Calculated properties

Se for Si in the film (site 8, with 8 Ti and 1 Si as neighbours) at a contact of amorphous Ti0.50Si0.50 on Si, sample 7 / a tunnelling model on r²SCAN (VASP, relaxed, force limit: 0.01) / log10 of the contact resistivity in Ω cm² -9.19
sample 1 of the Si0.5Ge0.5/amorphous Ti0.62(Si,Ge)0.38 junction with Si replaced by P at site 3 of plane 1 (neighbour shell of 2 Ti, 1 Ge and 2 Si) / a tunnelling model on HSE06 + spin-orbit coupling / log10 of the contact resistivity in Ω cm² -8.97